First-principles data

vacancy-ordered double perovskite SnRb$_{2}$Cl$_{6}$ in Fm$\bar{3}$m, #225; r²SCAN; ε(0) 6.4
W$_{2}$InCsO$_{8}$ in P$\bar{3}$m1, #164, -1% biaxial strain in the (10-10) plane; r²SCAN; ε(0) 5.5
wolframite-type TaGaO$_{4}$ in P2/c, #13, +1% uniaxial strain along [100], other dimensions held; GGA-PBEsol; ε(0) 23.1
Al$_{4}$CaSrO$_{8}$ in F$\bar{4}$3m, #216; r²SCAN+D3(BJ)-ATM; ε(0) 10.0
monoclinic ordered K$_{1.5}$Rb$_{0.5}$GeAs$_2$ in Cm, -2% uniaxial strain along [100]; r²SCAN (remark: doubtful); ε(0) 10.7
B-V$_{2}$O$_{5}$, +1.5% shear strain between [001] and [010]; GGA-PBEsol; ε(0) 80.7 [measured: unstrained V2O5 (Pmmn): static permittivity 13.84]
Hf3ZrO8 in Pm; r²SCAN; ε(0) 26.7
TaLaBa$_{2}$O$_{6}$ in R$\bar{3}$, #148, -3% biaxial strain in the (0001) plane, other dimensions held; GGA-PBEsol; ε(0) 53.8 [measured: unstrained Ba(La0.5Ta0.5)O3 (alloy): static permittivity 37 (ceramic, microwave frequency)]
Al$_{3}$Ir$_{3}$TiHf$_{2}$Mg$_{3}$ in Imm2, #44; GGA-PBEsol (remark: doubtful); ε(0) 36.9
SrMg4S5 in C2/m; r²SCAN; ε(0) 18.5
MgKBO$_{3}$ in C2/c, #15; GGA-PBEsol; ε(0) 7.6
Sr3Lu4O9 in R3; r²SCAN; ε(0) 16.1